Calculated properties

adsorbed SiClCH2CHCH2 on Co/Si-terminated CoSi2(110) was studied in RPBE//rev-vdW-DF2 (remark: the same calculation in rev-vdW-DF2 missed its lab check; the surface itself rearranges), where its formation energy referenced to gas-phase CH4, SiH4, HCl and H2 equals 1.91 eV.
the reaction Ru(Me-amd)2(CO)2* → Ru(CH3NC(CH3)NCH2)(Me-amd)(CO)2* + H* on Ru(0001) precovered with 7.5 O per nm² (1.59 nm² cell, Me-amd: N,N'-dimethylacetamidinate) was studied in r2SCAN+rVV10//rev-vdW-DF2 (remark: the same calculation in rev-vdW-DF2 missed its lab check on clean surfaces' barriers; the clean surface was searched harder than the layer), where its change in apparent activation energy relative to the clean surface, both measured from the gas phase equals 1.28 eV.
The reaction 1/2 Br2(g) → Br(surface) on Br-covered GaAs(110) at a coverage of 4.4 Br atoms/nm², starting from the clean surface (1.35 nm² cell) was studied in RPBE//r2SCAN+rVV10 (remark: r2SCAN+rVV10 missed its lab check on metals; a rebuilt layer, which a real surface needn't reach), where its ΔE_r averaged over coverage from 0 to this value equals -1.14 eV and its avg. reaction energy, initial coverage 3.0 nm⁻², final coverage as stated equals -0.98 eV.
an unsupported (001) nanosheet comprising 6 cationic layers of m-ZrO2 (P21/c) (with 3 H2O taken up on each face per 27 Å² cell) was studied in one-shot HSE06 on r2SCAN+rVV10 orbitals and geometries (remark: not checked against measurements), where its relative energy (references: bulk monoclinic P21/c and free H2O, 0 K) equals -50.6 meV per cation.
Within HSE06+rVV10 on r2SCAN+rVV10 geometries, 1T-ZrS2 monolayer, free-standing, with adjacent upper-face and lower-face S vacancies at minimum separation and one Rh atom (remark: not checked against measurements; the empty opening is metastable; assumes that the spin changes freely; leaving the opening costs more) is found to have a through-plane migration barrier across the sheet from the deepest site of 1.37 eV.
A C atom (bonded to O and 2 C; one of 2 alike) of intact adsorbed acetylacetone (enol) on pristine α-Al2O3(1-102) (coverage 0.82 per nm²) was studied in HSE06 ΔSCF on r2SCAN+rVV10 geometries (remark: not checked against measurements; at best metastable, as a reacted form is lower; less sure, as electrons probably drifted into a level that the hole pulls down), where its C 1s BE shift vs. C bound to O and 2 C in Hacac vapor, r(C–O) 1.25 Å, r(C–C) 1.43–1.50 Å equals 0.35 eV.
A Ti–Si defect pair (Ti_Si–Si_N) in beta-Si3N4 (charge +2, spin 3/2, on the N site with 3 Si at a mean 1.74 Å, about Cs symmetry, nucleus: Si with 4 N at 1.71 to 1.78 Å, 3.09 Å from the atom with the most spin, mean of 2 alike) was studied in hybrid DFT (HSE06) (remark: the ground state is unsure; the isotropic part lacks core polarization), where its smallest-magnitude principal value of the ²⁹Si hyperfine tensor equals -4.94 MHz, its intermediate-magnitude principal value of the ²⁹Si hyperfine tensor equals -5.49 MHz and its silicon-29 hyperfine interaction along the principal axis of strongest coupling equals -6.39 MHz.
The band of the C-H stretch of CH bonded to two C and Hf (mixed with the O-H stretch of hydrogen-bonded OH bonded to Si; 11 modes per cell) at the reacting site after the step O-Hf(C5H5)2Cl* + H2O → O-Hf(C5H5)2(OH)* + HCl (earlier: HfCp2Cl2 binds at O-H and loses Cl as HCl) on hydroxylated α-cristobalite SiO2(101) (single silanols, 4.9 OH/nm²) (1.6 nm² cell) was studied in r2SCAN+rVV10 (remark: the product may have lower forms), where its average bond length for the stretching mode equals 1.081 Å and its Cartesian interatomic force constant along the bond equals 33.7 eV/Å².
Within DD-PBE0 on HSE06 geometries, Ga on In's site next to N on O's site in bixbyite In2O3 in Ia-3 (charge +2, spin 1/2, on the In site with 6 O at a mean 2.19 Å, about C1 symmetry, nucleus: N with 1 O at 1.36 Å, 1 Ga at 1.92 Å and 1 In at 2.54 Å, part of the defect and with the most spin) is found to have a ¹⁴N isotropic hyperfine coupling constant of 30.0 MHz, a ¹⁴N dipolar HFCC A_dip (A∥ = A_iso + 2A_dip) of 35.7 MHz, an e²Qq/h (¹⁴N) of -5.05 MHz and a Voronoi spin population of the atom of 0.709 electrons.
Within HSE06 ΔSCF on r2SCAN geometries, a Zn substitutional on Ga (Zn_Ga) in zinc-blende GaP (charge -1, atom: Ga with 4 P at 2.34 to 2.37 Å, 3.8 Å from the defect) (remark: such values missed their lab check, which had only other elements; one k-point can split like atoms by about 0.3 eV) is found to have a Ga 2p core-level binding energy shift from the defect-free crystal of -0.35 eV.
an H interstitial near where pseudomorphic Al0.5Ga0.5N meets the (0001) face of GaN (6.3 Å into the Al0.5Ga0.5N from interface 1, the Ga face, (0001), of GaN against Al0.5Ga0.5N, bonded to 1 Ga + 1 N at charge +1, bonded to 2 Al + 1 Ga at charge -1) was studied in hybrid DFT (HSE06) (remark: one site in one model; the H stays a proton, with its electrons on the stack's own atoms; this method missed its lab check), where its isotropic HFCC (69Ga) of the atom with the largest spin population, charge state 0 equals 2145.0 MHz.
Within rev-vdW-DF2, the reaction CH3C(C)O* → CH3CC* + O* on Si-terminated MnP-type RhSi(011) (axes b < a < c) precovered with 15.2 Si per nm² (1.58 nm² cell) (remark: not checked against measurements; the surface itself rearranges) is found to have an energy change of the surface reaction, each species adsorbed on its own of -0.66 eV.
Within LAK on r2SCAN geometries, an In atom (bonded to 6 O; 2.95 Å from the defect) at interstitial H (charge -1; as a hydroxyl; nearest metals In at 2.2 Å, In at 2.5 Å, Zn at 2.5 Å, In at 2.9 Å and Zn at 3.2 Å) in non-crystalline In-Zn oxide of metal composition In:Zn = 2:1 (remark: such values missed their lab check, which had only other elements; a learned potential made the glass; it may ionize in a larger cell; metals trap two of the electrons, and in HSE06 such forms are almost never as stable as charge +1) is found to have a C_Q(¹¹⁵In) of -220 MHz.
Within DFT (r2SCAN), a vacancy–Be defect pair (V_O–Be_Ga) in monoclinic Ga2O3 (charge -1, on the O site with 3 Ga at 1.84 to 1.94 Å and the Ga site with 6 O at 1.94 to 2.07 Å) (remark: such values missed their lab check, which had only other elements) is found to have an average change in gallium 2p binding energy from its perfect-crystal value for 2 atoms 2.5 Å from the defect center (initial-state approximation) of -0.37 eV, a Ga 2p binding energy shift relative to defect-free bulk in the initial-state approximation (single atom 3.5 Å from the defect centre) of -0.47 eV, a Ga 2p binding energy shift relative to defect-free bulk in the initial-state approximation (single atom 3.6 Å from the defect centre) of -0.47 eV and a Ga 2p binding energy shift relative to defect-free bulk in the initial-state approximation (single atom 4.0 Å from the defect centre) of -0.17 eV.
The band of the antisymmetric Ru-C stretch of CH bonded to two C and Ru (the lower in wavenumber of 2 such; one mode per cell) at the reacting site after the step Ru(EtCp)2 → C14H17Ru* + H* (Ru(EtCp)2 dissociates at a C-H bond of an ethyl's CH3) on bare Ir(111) (1.0 nm² cell) was studied in r2SCAN+rVV10 (remark: not checked against measurements; the product may have lower forms), where its absolute IR intensity A per cell (E-field perpendicular to the surface) equals 0.5 km/mol.
the reaction of adsorbed HCOOH with adsorbed F to give adsorbed HCOO and adsorbed HF on Rh(111) pre-covered with 9.9 F atoms per nm² (1.01 nm² cell) was studied in RPBE//rev-vdW-DF2 (remark: not checked against measurements; an adsorbed state may be short-lived), where its energy change of the surface reaction, each species adsorbed on its own equals -0.53 eV.
the splitting of Si(OSiH3)(SiH3)2-SiH3 (a cluster standing in for silicon buried under its native oxide film) at its Si-Si bond by HF2⁻ dissolved in water (3 further explicit waters, etchant at 1 mol/L, associative path) was studied in ωB97M-V/C-PCM//B3LYP-D4 (remark: this method missed its lab check; in ωB97M-V/SMD it lies below a neighboring minimum, so is no barrier from that side), where its free energy of the Si–Si cleavage transition state TS2 at 25 °C relative to the reactants at infinite separation equals 73.3 kJ/mol and its Gibbs free energy change at 25 °C from the separated reactants to the third transition state (2 H transfers) equals 74.9 kJ/mol.
the aqueous cleavage of the Sn-O bond of Sn(OH)-OSnOH (a cluster model of SnO) by HCl (3 further explicit waters, etchant at 1 mol/L, its parts already together, a path on which the metal first binds the new group) was studied in LC-ωPBE-D3(BJ)/SMD//B3LYP-D4 (remark: this method missed its lab check; includes the metal's uptake of water; the metal may hold too few waters; forms with a further bridge, which can be much lower, were left out), where its relative Gibbs energy of the pre-reactive complex (25 °C, separated reactants as zero) equals -121.8 kJ/mol, its first-step Gibbs energy barrier relative to the infinitely separated reactants (Sn–Cl bond making, Sn–O bond breaking and H transfer, 25 °C) equals -117.9 kJ/mol, its Gibbs free energy of the intermediate (bond intact, new non-water ligand on the metal) relative to the separated reactants at 25 °C equals -126.4 kJ/mol and its Gibbs free energy of the product complex relative to the separated reactants at 25 °C equals -112.5 kJ/mol.
Al_In with added F near the a-HfO2/a-In2O3 interface (0.3 Å into the amorphous In2O3 from interface 1) was studied in TASK (remark: one site in one model; the glass itself may hold the carrier; the passivant doesn't stay bonded at the defect; its depth differs with its charge; the same calculation in HSE06 missed its lab check), where its defect level (0/-1) above E_V of a-In2O3 equals 0.21 eV.
Within RPBE//rev-vdW-DF2, the surface reaction CCHCHCHCHC_ads → CCHCHCHCC_ads + H_ads on single-crystal Pt(111) (remark: not checked against measurements) is found to have an energy change of the surface reaction, each species adsorbed on its own of 0.56 eV.
An Os substitutional on Mo (Os_Mo) in Mo2C in Pbcn (rich limits set by the pure elements or spontaneous vacancies, ignoring other compounds) was studied in optB86b-vdW on r2SCAN geometries (remark: not checked against measurements), where its solution energy of Os under Mo-rich conditions, relative to bulk Os equals 1.17 eV and its solution energy of Os under C-rich conditions, relative to bulk Os equals 0.89 eV.
an interstitial H atom near the interface of a GeO2 layer on Ge(111) (5.8 Å into the amorphous GeO2 from interface 1, bonded to 1 O at charge +1, bonded to 1 O at charge -1) was studied in hybrid DFT (HSE06) (remark: one site in one model; one charge is only metastable; includes a wider rearrangement of the stack; the H stays a proton, with its electrons on the stack's own atoms; its depth differs with its charge; this method missed its lab check), where its energy of the +1/0 charge transition level above the valence-band maximum of germanium equals 1.24 eV, its (+1/0) charge transition level below the CBM of Ge equals -0.58 eV, its defect level (+1/0) above E_V of a-GeO2 equals 4.71 eV, its E_CBM(a-GeO2) − ε(+1/0) equals 0.48 eV, its energy of the +1/-1 charge transition level above the valence-band maximum of germanium equals 0.81 eV and its (+1/-1) charge transition level below the CBM of Ge equals -0.14 eV.
A Mn–Ca defect pair (Mn_Ga–Ca_Ga) in wurtzite GaN (in its lowest form at each charge) was studied in DD-r2SCAN (remark: not checked against measurements), where its (1−/0) acceptor level above the valence band equals 1.57 eV, its ∂(ε(0/-1) − E_VBM)/∂P equals 15 meV/GPa and its ∂(E_CBM − ε(0/-1))/∂P equals 23 meV/GPa.
the reaction Hf(CH3)2Cp2* → Hf(CH3)2(Cp)* + (Cp)* on Hf/N-terminated HfN(100) was studied in RPBE//rev-vdW-DF2 (remark: this method puts whole depositions too far uphill; an adsorbed state has a lower form, perhaps behind a barrier), where its energy change of the surface reaction, each species adsorbed on its own equals -0.77 eV.
An O atom (bonded to 2 Ga and 1 Zn at 1.84 to 2.04 Å) in amorphous In-Ga-Zn-O (In:Ga:Zn = 1:3:6) (defect-free, quenched sample 6) was studied in DFT (r2SCAN) (remark: such values missed their lab check; a learned potential made the glass), where its ¹⁷O quadrupole coupling constant (C_Q) equals 4.72 MHz and its asymmetry parameter of the nuclear quadrupole interaction equals 0.44.
Within LAK ΔSCF on r2SCAN geometries, a Zn atom (neighbours O at 1.93, 1.94 and 2.00 Å; H at 1.69 Å; nearest metal Ga at 2.90 Å; 1.69 Å from the defect) at interstitial H (charge -1; as H on metal; nearest metals Zn at 1.7 Å, Ga at 1.8 Å, Ga at 2.7 Å, Zn at 2.8 Å and Zn at 3.0 Å) in non-crystalline Ga-Zn oxide of metal composition Ga:Zn = 1:2 (remark: not checked against measurements; a learned potential made the glass; usually not the lowest form at this charge; includes a lasting rearrangement of the glass; without the cell's charged background, about 0.2 eV higher per unit of positive charge) is found to have a Zn 2p BE shift vs. mean Zn BE of the defect-free film of -0.03 eV.
Within r2SCAN ΔSCF, a Ga atom (with a share of the trapped electrons; neighbours O at 1.92, 1.92 and 1.97 Å; nearest metal Ga at 2.50 Å; 1.87 Å from the defect) at an O vacancy (charge 0; the missing O was bonded to 4 Ga; nearest metals Ga at 1.9 Å, Ga at 1.9 Å, Ga at 2.4 Å, Ga at 2.8 Å and Ga at 3.1 Å) in amorphous In-Ga oxide (In:Ga = 1:5) (remark: not checked against measurements; a learned potential made the glass; includes a lasting rearrangement of the glass) is found to have a Ga 2p BE shift vs. mean Ga BE of the defect-free film of -0.59 eV.
Within r2SCAN on HSE06 geometries, Y on Hf's site next to Zr on Hf's site in HfO2 in Pca21 (charge +1, spin 1, about C1 symmetry, nucleus: Y with 7 O at 2.14 to 2.42 Å, part of the defect, 4.63 Å from the atom with the most spin) (remark: the electron may be partly the host's own; the isotropic part lacks core polarization) is found to have a ⁸⁹Y isotropic hyperfine coupling constant of -0.84 MHz and a ⁸⁹Y dipolar hyperfine coupling constant T (A∥ = A_iso + 2T) of -0.69 MHz.
Within r2SCAN-D4//ωB97X-D3(BJ), the protolytic elimination of CH4 from Ga(CH3)I2 + HI to form GaI3 in the gas phase is found to have a Δ_rH(298 K) of -123.4 kJ/mol.
Within DFT (r2SCAN), decohesion between adjacent (101) planes in PdSi in Pnma (MnP-type structure, axes b < a < c, cut between atomic planes 0.85 Å apart, with Si outermost on both sides) is found to have an energy per unit area to pull the two half-crystals rigidly apart by 1.4 Å of 2.551 J/m^2, an energy per unit area to pull the two half-crystals rigidly apart by 1.9 Å of 2.901 J/m^2, an energy per unit area to pull the two half-crystals rigidly apart by 2.6 Å of 3.107 J/m^2, an energy per unit area to pull the two half-crystals rigidly apart by 3.6 Å of 3.205 J/m^2 and a rigid separation energy in the large-separation limit of 3.245 J/m^2.
The 36 Ga atoms in non-crystalline In-Ga oxide of metal composition In:Ga = 1:1 (defect-free, quenched sample 8) was studied in DFT (r2SCAN) (remark: not checked against measurements; a learned potential made the glass), where its initial-state Ga 1s XPS shift (std. dev. over atoms) equals 0.28 eV, its most negative deviation of the initial-state gallium 1s binding energy from its mean equals -0.42 eV and its highest initial-state Ga 1s binding energy minus the mean for the same atoms equals 0.61 eV.
an W atom inserted into amorphous Al3O3N (charge +3, mean over cells) was studied in DFT (r2SCAN) (remark: a learned potential made the glass), where its W Bader charge, initial configuration of migration equals 1.70 e, its total spin moment at the initial state (IS) of the hop equals 2 μB, its d_min(W–X), X = any atom, migration initial state equals 1.90 Å and its elastic strain energy of the glass network at the start of migration equals 7.75 eV.